Computed values

Task: estimate the r2SCAN+rVV10 result for an inhibitor layer of 3-hexyne (bound by hexyne + H* → C6H11*) on TiN(111), with a full layer of O in the places of the next N, and H on one O in three (1.62 nm² cell) (remark: this method missed its lab check on layers' densities and losses).
Answer: θ$_{sat}$, until sites run out or further molecules gain over 0.5 eV less than the first 3.1 molecules per nm²

Task: estimate the transition-state theory on HSE06-D3(BJ)//r2SCAN+rVV10 result for the reaction O-H* + Ge2H6 → O-GeH3* + GeH4 on amorphous HfO$_{2}$ film surface with an areal OH density of 6.7/nm² (1.19 nm² slab cell, gas phase at 10 Pa) (remark: r2SCAN+rVV10 missed its lab check on sticking probabilities; a higher saddle may lie on the way; an approximate top, which may be no true saddle; one patch of a glass that a learned potential made).
Answer: log10 of the net turnover frequency in s⁻¹ at 150 °C, neglecting competing reactions -3.9, log10 of the net turnover frequency in s⁻¹ at 250 °C, neglecting competing reactions -3.2, log10 of the net turnover frequency in s⁻¹ at 350 °C, neglecting competing reactions -2.8 and log10 of the net turnover frequency in s⁻¹ at 450 °C, neglecting competing reactions -2.4